Compound & Space group & Case & Method & Remark & Result \\
\hline
bare Mo(110) & - & band of the Mo-C stretch of C bonded to three Mo and O (one mode per cell) at the reacting site after the step CoCp(CO)2 → Co(C5H5)(CO)* + CO*, 1.1 nm² cell & GGA-PBEsol & such values missed their lab check in r2SCAN+rVV10; the product may have lower forms & vibrational frequency in the harmonic approximation 402 cm⁻¹ \\
(-111) facet of monoclinic HfO2 hydroxylated to 2.3 terminal and 2.3 bridging OH sites per nm² & - & band of the bend of CH bonded to two C and Ru (mixed with the C-C stretch of CH bonded to two C and Ru; the highest in wavenumber of 4 such; one mode per cell) at the reacting site after the step O-H* + Ru(EtCp)(dmpd) → O-Ru(EtCp)* + Hdmpd (dmpd = 2,4-dimethylpentadienyl), cell area 1.3 nm² & rev-vdW-DF2 & such values missed their lab check in r2SCAN+rVV10; the product may have lower forms & vibrational frequency in the harmonic approximation 1439 cm⁻¹ \\
Si(001)-2×1 with all other surface sites capped by H & - & band of the antisymmetric Si-H stretch of SiH3 bonded to Si (2 modes per cell) at the reacting site after the step SiH3Cl(g) → SiH3* + Cl* (at the two atoms of one dimer (bare Si and bare Si)), cell area 2.4 nm² & GGA-PBEsol & the product may have lower forms & intensity-weighted band centre (harmonic) 2153 cm⁻¹ \\
α-cristobalite SiO2(101) with a single-silanol density of 4.9 nm⁻² & - & band of the O-H stretch of weakly hydrogen-bonded OH bonded to Si (the higher in wavenumber of 2 such; 2 modes per cell) at the reacting site before the step O-SiMe3* + AlCl3 → O-AlCl2* + SiMe3Cl (earlier: SiMe3(NMe2) binds at O-H and loses NMe2 as HNMe2), cell area 1.6 nm² & rev-vdW-DF2 & such values missed their lab check in r2SCAN+rVV10 & intensity-weighted band centre (harmonic) 3608 cm⁻¹ \\
a-InGaZnO4 (6.9 OH/nm²) & - & band of the O-H stretch of OH bonded to Ga and Mo (one mode per cell) at the reacting site before the step O-H* + O-MoO2Cl* → (O)2MoO2* + HCl (earlier: MoO2Cl2 binds at O-H and loses Cl as HCl), cell area 1.2 nm² & rev-vdW-DF2 & such values missed their lab check in r2SCAN+rVV10; one small patch, and a learned potential made the glass & vibrational frequency in the harmonic approximation 3673 cm⁻¹ \\
2H-MoS2 & P63/mmc, #194 & O replacing S (O_S), 2H polytype, at the measured lattice, charge 0, C3v symmetry, local vibrational mode: the 2nd highest of 3, 2-fold degenerate & HSE & may lie within the host's longitudinal optical band & vibrational frequency in the harmonic approximation 498 cm⁻¹ \\
zinc-blende GaAs & F-43m & N on As's site next to O on As's site, charge +1, Cs symmetry, local vibrational mode: the 3rd highest of 6, shared by the defect's N and O & PBEsol at r²SCAN's lattice & - & harmonic wavenumber for a supercell of 64 lattice sites with single-k-point sampling 406 cm⁻¹ \\
clean (111) surface of rhodium & - & band of the antisymmetric deformation of CH3 bonded to Al (mixed with the antisymmetric deformation of CH3 bonded to Al and Rh; 3 modes per cell) at the reacting site after the step AlMe3 → AlMe2* + Me*, cell area 1.0 nm² & r²SCAN+rVV10 & such values missed their lab check in r2SCAN+rVV10; the product may have lower forms & intensity-weighted band centre (harmonic) 1430 cm⁻¹; harmonic frequency of the deuterated isotopologue (D replacing H) 1033 cm⁻¹ \\
rhombohedral LaAlO3 & - & pair made of a La vacancy and the H interstitial (V_La–H_i), charge -2, C2 symmetry, local vibrational mode: the 2nd highest of 2, a bend or wag of H across its bond to O & RPBE at r²SCAN's lattice & - & vibrational frequency in the harmonic approximation 945 cm⁻¹ \\
C-type Y2O3 & - & pair made of Ca replacing Y and Si replacing Y (Ca_Y–Si_Y), charge 0, C1 symmetry, local vibrational mode: the highest of 4, mainly a stretch of O-Si & PBEsol at r²SCAN's lattice & its lab check passed, but had no case like this & vibrational frequency in the harmonic approximation 779 cm⁻¹ \\
InP & - & pair made of N replacing P and O replacing P (N_P–O_P), charge +1, Cs symmetry, local vibrational mode: the 2nd highest of 6 & HSE06 at r²SCAN's lattice & the structure may be metastable in r2SCAN & harmonic wavenumber for a supercell of 64 lattice sites with single-k-point sampling 431 cm⁻¹ \\
hydroxylated α-Al2O3(0001), with 15.3 bridging OH per nm² & - & band of the symmetric C-H stretch of CH3 bonded to Si (3 modes per cell) at the reacting site before the step O-SiMe3* + TiCl4 → O-TiCl3* + SiMe3Cl (earlier: SiMe3(NMe2) binds at O-H and loses NMe2 as HNMe2), 1.4 nm² cell & r²SCAN+rVV10 & such values missed their lab check in r2SCAN+rVV10 & intensity-weighted band centre (harmonic) 2998 cm⁻¹; anharmonic frequency (Morse estimate) 2870 cm⁻¹; harmonic frequency of the deuterated isotopologue (D replacing H) 2154 cm⁻¹ \\
4H-SiC & P63mc, #186 & pair made of Cl replacing C and the O interstitial (Cl_C–O_i), 4H polytype, charge 0, Cs symmetry, local vibrational mode: the only one found about its light atoms & PBEsol at r²SCAN's lattice & - & vibrational frequency in the harmonic approximation 1017 cm⁻¹ \\
β-Si3N4(0001) with 6.0 NH2/nm² and 6.0 NH/nm² & - & band of the antisymmetric Si-N stretch of NH bonded to two Si (one mode per cell) at the reacting site before the step Mo(CO)6 → Mo(CO)5* + CO, cell area 1.5 nm² & rev-vdW-DF2 & such values missed their lab check in r2SCAN+rVV10; less sure, as it couples to atoms that were held & vibrational frequency in the harmonic approximation 926 cm⁻¹ \\
bare InAs(110) surface & - & band of the antisymmetric Hf-Cl stretch of Cl bonded to Hf (one mode per cell) at the reacting site after the step HfCl4 → HfCl3* + Cl*, cell area 1.6 nm² & rev-vdW-DF2 & the product may have lower forms & vibrational frequency in the harmonic approximation 352 cm⁻¹ \\
GaN & - & pair made of S replacing N and Sc replacing Ga (S_N–Sc_Ga), charge +1, C3v symmetry, local vibrational mode: the 2nd highest of 2, mainly a stretch of Sc-S, in a phonon gap & PBEsol at r²SCAN's lattice & its lab check passed, but had no case like this & vibrational frequency in the harmonic approximation 377 cm⁻¹ \\
monoclinic ZrO2 & - & pair made of C replacing O and Ga replacing Zr (C_O–Ga_Zr), charge +1, at a 3-fold site of O, C1 symmetry, local vibrational mode: the highest of 2 & PBEsol at r²SCAN's lattice & its lab check passed, but had no case like this; the structure may be metastable in r2SCAN & vibrational frequency in the harmonic approximation 1004 cm⁻¹ \\
cubic C & Fd-3m, #227 & pair made of Sn on a lattice site and a C interstitial (Sn_C–C_i), charge -1, Cs symmetry, local vibrational mode: the 5th highest of 5 found about its light atoms, mostly of atoms other than the defect's C & r²SCAN & the defect has a further local mode, which wasn't calculated & vibrational frequency in the harmonic approximation 1423 cm⁻¹; harmonic vibrational wavenumber after ¹²C → ¹³C isotopic substitution of the defect's C 1421 cm⁻¹ \\
MgO & Fm-3m & B on Mg's site next to Na on Mg's site, charge -1, Cs symmetry, local vibrational mode: the 3rd highest of 3 & r²SCAN & its lab check passed, but had no case like this; may lie within the host's longitudinal optical band & vibrational frequency in the harmonic approximation 718 cm⁻¹; harmonic LVM frequency for ¹⁰B instead of ¹¹B at the defect B site 736 cm⁻¹ \\
clean (0001) surface of ruthenium & - & band of the antisymmetric Ru-O stretch of O bonded to three Ru (2 modes per cell) at the reacting site after the step OMe* → O* + CH3* (earlier: OMe is adsorbed alone), cell area 1.0 nm² & GGA-PBEsol & such values missed their lab check in r2SCAN+rVV10; the product may have lower forms & intensity-weighted band centre (harmonic) 428 cm⁻¹ \\
HfZrO4 & Pc, #7 & pair made of Si replacing Hf and an O vacancy (Si_Hf–V_O), polar orthorhombic phase, Hf and Zr in alternate (001) planes, charge +2, at a 3-fold site of O, C1 symmetry, local vibrational mode: the 2nd highest of 2 & PBEsol at r²SCAN's lattice & its lab check passed, but had no case like this; may lie within the host's longitudinal optical band & vibrational frequency in the harmonic approximation 785 cm⁻¹ \\
bare Ge(100), with buckled dimers (p(2×2)) & - & band of the rock of CH3 bonded to N (mixed with the rock of CH3 bonded to C; the lower in wavenumber of 2 such; 4 modes per cell) at the reacting site after the step Hf(NEtMe)4 → Hf(NEtMe)3* + NEtMe*, 1.3 nm² cell & rev-vdW-DF2 & the product may have lower forms & intensity-weighted band centre (harmonic) 1088 cm⁻¹ \\
Cl-passivated Si0.5Ge0.5(100)-2×1 surface with one Cl atom per dimer atom & - & band of the Si-Cl stretch of Cl bonded to Si (4 modes per cell), cell area 1.2 nm² & rev-vdW-DF2 & one random arrangement of the alloy & intensity-weighted band centre (harmonic) 544 cm⁻¹ \\